The recoil ejection of SH from the surface of monolayer of MoS2, then modified (added H: 1.4 per nm²) (kick along the outward normal to the group SH as a whole, which has 3 S-Mo bonds to the surface and whose S lies 1.06 Å below the highest atom, 1.40 nm² cell at 0 K, one trajectory after a recoil of 3.371 eV) was studied in r2SCAN molecular dynamics, where its normal kinetic energy of SH at 13.64 fs equals 2.46 eV, its normal kinetic energy of SH at 26.84 fs equals 1.57 eV, its normal kinetic energy of SH at 46.64 fs equals 0.88 eV, its normal kinetic energy of SH at 71.46 fs equals 0.48 eV and its normal kinetic energy of SH at 106.66 fs equals 0.28 eV.